DFT results

compound, space group, system, functional, "closest bromine–magnesium distance, charge state -1 [Å]", off-center displacement of Br (charge state -1) [Å]
ordered Mg0.75Cd0.25Te, P-43m, "Br_Te, atomically ordered alloy", DD-RSH-CAM, 2.57, 0.87